Au<sub>2</sub>AgGa (space group P-4m2)
functional: DFT-r2SCAN
ΔE<sub>f</sub>: -0.12 eV/atom